Calculated properties

Er4Fe2NiCuC4 [P42/mmc] | r2SCAN meta-GGA | maximum spin polarization of the current over all directions: 75 % | maximal altermagnetic spin-splitting energy: 0.82 eV | mean altermagnetic spin-splitting energy ⟨ΔE⟩: 0.163 eV | E(lowest non-altermagnetic order) − E(lowest altermagnetic order): 15.4 meV per magnetic atom
Li4Mn3V(PO4)4 [#6] | r²SCAN+U (remark: the magnetic order is undecided) | net magnetic moment μ: 0.1 μ_B/atom